First-principles data

- ordered W$_{0.75}$Mo$_{0.25}$Se$_2$ in Pm: PBE+D3(BJ) (remark: doubtful) β angle of the conventional unit cell 90.12 °
- PbGe$_3$STe$_2$Se in Pm: rev-vdW-DF2 (remark: doubtful) β angle of the conventional unit cell 90.76 °